Simulation summary

compound & symmetry & case & functional & remark & work function Φ [eV] \\
\hline
NbPd8 & I4/mmm & (100) surface, 12.4 Å film & PBEsol & - & 4.86 \\
TiRuFeGe(110) surface & F4̄3m & 6.2 Å slab & LDA & doubtful & 4.79 \\
neptunium(100) surface & P4/nmm & 4.6 Å slab & PBEsol & - & 3.61 \\
HfTaAu(100) surface & P4/nmm & 6.9 Å slab & mBEEF & - & 3.82 \\